First-principles data

According to r2SCAN+rVV10, the reaction Al-O-H* + Hf(NMe2)4 → Al-O-Hf(NMe2)3* + HNMe2 (next cycle's ligand exchange; following O-H* + AlMe3 → O-AlMe2* + CH4 and then O-AlMe2* + H2O → O-AlMe(OH)* + CH4 and then O-AlMe(OH)* + H2O → O-Al(OH)2* + CH4; the grafted Al is bonded to one O and one OH of the surface) on hydroxylated α-cristobalite SiO2(101) with 4.9 single silanols per nm² (1.63 nm² surface cell) (remark: this method missed its lab check on barriers; a barrierless path may exist; a higher saddle may lie on the way; a lower path may exist; other bonds change too; the starting surface has a lower form) has an activation energy from the adsorbed state of 0.65 eV, a saddle-point energy relative to the separated reactants of -1.49 eV and a reverse reaction barrier relative to the adsorbed product state of 0.83 eV.